Simulation summary

- bare Ir(111), surface Ir atom (bonded to 9 Ir, and to O of the adsorbate; 0.1 Å above the adsorbate-free surface's top heavy atom; one of 2 alike) beside intact adsorbed OH, coverage 0.98 per nm²: RPBE ΔSCF on r2SCAN+rVV10 geometries Fermi-referenced Ir 4f7/2 XPS binding energy calibrated to a single measured peak 60.62 eV, ΔBE(Ir 4f7/2) vs. the substrate peak -0.19 eV